First-principles data

HSE06+D3 gives Ga2In2S3Se (P3m1, no. 156) a lattice parameter a of 3.759 Å, a lattice parameter c of 16.42 Å, a theoretical density of 4.499 g/cm³, a ⟨dNN⟩ of 2.458 Å, a shortest Ga–X distance (X in the first shell) of 2.381 Å and a maximum first-shell bond length around gallium of 2.459 Å.